DFT results

| compound | symmetry | case | theory | result |
|---|---|---|---|---|
| YSc2ZrSb2 | I4mm | (100) facet, 8.3 Å film | r²SCAN+SOC | density of states within about 0.2 eV of the Fermi level 1.073 states/eV per atom |
| RuNi2Cu | P-6m2 | (11-20) surface, 3.8 Å film | PBEsol | mean distance to the nearest neighbour 2.374 Å; distance between the film's outermost nuclei 2.399 Å; shortest distance between two atoms 2.285 Å |